Q: What does revPBE0 give for BaHfP2O8 (P-3m1) (+1.5% biaxial strain in the (0001) plane, other dimensions held)?
A: The calculated band gap Eg is 6.8 eV.